First-principles data

SCAN+rVV10 run on Ba₃Mg₄Sr [P4/mmm, no. 123], Vac_Mg⁰ (8-fold site), 32-atom host supercell, chemical potentials taken from the elemental phases (remark: doubtful: it includes the strain energy of another functional's geometry) finished: formation energy E_f = 0.53 eV
DFT-PBEsol run on Li₂NbO₆Ta [Pmm2, no. 25], Nb_Ta⁰, 40-atom host supercell, chemical potentials taken from the elemental phases finished: formation energy E_f = 0.65 eV